ωB97M-V//r2SCAN+rVV10 predicts that the etch step (*O)2SiF2 + H2O(g) → (*O)SiF2(OH) + *OH (H2O breaking the Si-O back bond; once the site has reacted with 1 HF) on amorphous SiO2 with 4.1 OH per nm² (at a site where one Si atom starts bonded to F at 1.57, F at 1.58, O at 1.59, O at 1.61 Å, 1.45 nm² cell) (remark: not checked against measurements; one patch of a glass that a learned potential made; one site of one small amorphous model; the surface is metastable, as it has a lower form) has an E_ads before reaction (negative = bound) of -0.67 eV, a ΔE from the separated reactants to the product of -0.14 eV and a minimum ΔE_rxn over the sites sampled (separated reactants → product) of -0.44 eV.
r2SCAN+rVV10 predicts that the etch step (*Si)SiH2Cl + HCl(g) → *SiH + SiH2Cl2(g) (HCl breaking the last Si-Si back bond) on Si(111), with one H on each top Si atom (1.15 nm² cell) (remark: not checked against measurements) has an adsorption energy E_ads before reaction (negative = exothermic) of -0.21 eV, a ΔE_rxn with reactants and products at infinite separation of -0.65 eV, a reaction energy from separated reactants to adsorbed products of -0.85 eV and a desorption energy of the gas-phase product of 0.20 eV.